First-principles data

r2SCAN meta-GGA predicts that an additional antimony atom in the amorphous La2O3 matrix (q = +3, average of the lowest-energy sites of the cells) (remark: a learned potential made the glass) has a Bader charge of Sb of 1.78 e and a spin moment of the whole cell (N↑ − N↓) of 0.0 μ_B.
r2SCAN meta-GGA gives Al-site Sb (Sb_Al) in NbAl3 intermetallic [I4/mmm] (most stable of the symmetry-inequivalent sites) a Bader charge on Sb of -1.41 e, a local magnetic moment on Sb of 0 μ_B, a defect relaxation volume of 6.4 Å^3, a shortest Sb-Al interatomic distance of 2.80 Å and a shortest Sb-Nb interatomic distance of 2.87 Å.